Calculated properties

NbPt (space group P63/mmc), on the lattice of NbCu by r²SCAN => DOS near EF (about ±0.2 eV) 0.878 states/eV per atom, mean magnitude of the group velocity on the Fermi surface 3.885 10⁵ m/s, directionally averaged bare plasma frequency 5.298 eV, Drude ħω_p (ab-plane component) 5.095 eV, free-carrier plasma energy in the c direction 5.683 eV, (ρλ)_avg over directions 8.514 10⁻¹⁶ Ω m²
AgAl (space group I4₁/amd) by GGA-PBEsol => DOS near EF (about ±0.2 eV) 0.352 states/eV per atom, mean magnitude of the group velocity on the Fermi surface 10.08 10⁵ m/s, arithmetic mean of the Voigt and Reuss shear moduli 13.79 GPa, isotropic Young's modulus in the Voigt–Reuss–Hill (VRH) scheme 39.61 GPa, stiffness matrix element C11 135.1 GPa, stiffness matrix element C12 94.45 GPa